Calculated properties

Compound, Space group, System, Functional, Remark, Result, measured
luzonite Ga0.75Al0.25As, -, "substitutional hafnium on the aluminum site, chemically ordered alloy", G0W0@r2SCAN + r2SCAN relaxation energies, "spin-orbit coupling matters here, and is left out; less sure for a partly filled d or f shell; not converged with the cell's size; not checked against measurements", transition level above valence band (+1/0) 1.58 eV, -
ordered Mg0.5Zn0.5Se, P-4m2, "interstitial hydrogen atom, chemically ordered alloy", r2SCAN+rVV10 with HSE06 band edges, a lower state may be missing; the host's gap may be too narrow, transition level above valence band (+1/-1) 1.76 eV; transition level below conduction band (+1/-1) 1.18 eV, -
2H-aluminum nitride, -, "substitutional zinc on the aluminum site neighboring substitutional lithium on the aluminum site, lowest formation energy configuration for each q", DFT-HSE06, the pair may not be bound; not checked against measurements, transition level above valence band (-1/-2) 1.65 eV; pressure coefficient of the transition level's height above the valence band (-1/-2) 0 meV/GPa; pressure coefficient of the transition level's depth below the conduction band (-1/-2) 44 meV/GPa, -
galena (lead sulphide), Fm-3m, substitutional antimony on the lead site, DD-RSH-CAM + a hydrogenic model with r2SCAN's band mass, "spin-orbit coupling matters here, and is left out; this method missed its lab check", transition level above valence band (+1/0) 0.59 eV; transition level below conduction band (+1/0) 0.00 eV, -
4H-SiC, P63mc, "N on C's site next to a vacancy of C, on the hexagonal site of C and the quasi-cubic site of C, net spin 0 μB at charge +1 and 1 μB at charge 0, in a metastable form at charge +1", DFT-r2SCAN, this method missed its lab check, transition level above valence band (+1/0) 1.25 eV; transition level below conduction band (+1/0) 1.36 eV, -
alpha-tellurium dioxide, -, substitutional manganese on the tellurium site, DD-RSH-CAM, less sure for a partly filled d or f shell; a charge may not be stable; the host's gap may be too wide; this method missed its lab check, transition level above valence band (+3/+2) 0.28 eV; transition level below conduction band (+3/+2) 4.69 eV; transition level above valence band (+2/+1) 0.29 eV; transition level below conduction band (+2/+1) 4.68 eV; transition level above valence band (+1/0) 0.49 eV; transition level below conduction band (+1/0) 4.48 eV, -
Ta atom inserted into amorphous Al2O3, -, averaged over cells with only the lowest-energy site of each counted, DD-PBE0 on r2SCAN geometries, not checked against measurements; a learned potential made the glass, transition level above valence band (+4/+3) 3.86 eV; transition level above valence band (+3/+2) 4.61 eV; transition level above valence band (+2/+1) 5.35 eV; transition level above valence band (+1/0) 5.63 eV, -
zinc blende gallium(III) arsenide, -, "substitutional silver on the gallium site, spin-polarized, total moment 1 μB at charge state -1 and 0 μB at charge state -2", DFT-r2SCAN, this method missed its lab check, transition level above valence band (-1/-2) 0.48 eV; transition level below conduction band (-1/-2) 0.48 eV, "GaAs (F-43m): defect level above the valence band 0.238 eV (for Ag, acceptor, second of two levels)"
trigonal LN, -, substitutional iridium on the lithium site, r2SCAN with HSE06 band edges, "spin-orbit coupling matters here, and is left out; a charge may not be stable; less sure for a partly filled d or f shell; the host's gap is unsure", transition level above valence band (+3/+2) 2.23 eV; transition level below conduction band (+3/+2) 2.80 eV; transition level above valence band (+2/-2) 4.00 eV; transition level below conduction band (+2/-2) 1.03 eV, -
C-type dysprosium(III) oxide, -, interstitial cobalt atom, DD-RSH-CAM, a lower state may be missing; less sure for a partly filled d or f shell; the host's gap may be too wide; this method missed its lab check, transition level above valence band (+3/+2) 1.13 eV; transition level below conduction band (+3/+2) 5.60 eV; transition level above valence band (+2/+1) 4.58 eV; transition level below conduction band (+2/+1) 2.15 eV, -
MgAl2O4 spinel, Fd-3m, Rh on Mg's site, r2SCAN with HSE06 band edges, less sure for a partly filled d or f shell; an unsure finite-size correction; the host's gap may be too narrow, transition level above valence band (+3/+2) 0.83 eV; transition level below conduction band (+3/+2) 6.35 eV; transition level above valence band (-1/-3) 6.71 eV; transition level below conduction band (-1/-3) 0.47 eV, -
vacancy–substitutional complex V_Te–Co_Mo in a freestanding 2H-MoTe2 sheet, -, -, DFT-HSE06, such values missed their lab check, transition level above valence band (0/-1) 0.72 eV; transition level below conduction band (0/-1) 0.84 eV; transition level relative to the vacuum level (0/-1) -4.49 eV, -
Al7BN8, Cm, "interstitial ruthenium atom, chemically ordered alloy", DFT-HSE06, a lower state may be missing; less sure for a partly filled d or f shell; the carriers may be the host's own; a charge may not be stable; the host's gap may be too narrow; this method missed its lab check, transition level above valence band (-1/-2) 4.57 eV; transition level below conduction band (-1/-2) 0.48 eV, -
cristobalite-like germanium diselenide, I-42d, interstitial molybdenum atom, DFT-HSE06, a lower state may be missing; less sure for a partly filled d or f shell; the host's gap may be too narrow; this method missed its lab check, transition level above valence band (0/-2) 1.74 eV; transition level below conduction band (0/-2) 0.70 eV; transition level above valence band (-2/-3) 1.94 eV; transition level below conduction band (-2/-3) 0.51 eV, -
ordered Hf0.5Zr0.5O2, Pc, "substitutional magnesium on the hafnium site neighboring substitutional carbon on the oxygen site, alloy with ordered site occupancies, energetically preferred defect structure taken separately for each charge", DFT-HSE06, not checked against measurements, transition level above valence band (-1/-2) 3.69 eV; pressure coefficient of the transition level's height above the valence band (-1/-2) 8 meV/GPa; pressure coefficient of the transition level's depth below the conduction band (-1/-2) 3 meV/GPa, -
wurtzite gallium(III) nitride, P63mc, "gallium vacancy defect neighboring substitutional cadmium on the gallium site, N↑ − N↓ equivalent to 2 μB at q = 0 and 3 μB at q = -1, higher-lying local minimum at q = 0", DFT-r2SCAN, the same atoms are lower as another defect; may be a broken-symmetry spin state; the spin is unsure; this method missed its lab check, transition level above valence band (0/-1) 0.45 eV; transition level below conduction band (0/-1) 1.91 eV, -